Simulation summary

Calculations on gaseous TePh2⁻ (doublet, anion of: diphenyltellurium) with ωB97X-D3(BJ) (remark: the ion is at best metastable) yield a center–ligand internuclear distance R(Te–C) of 2.270 Å and a C–Te–C valence angle of 140 °.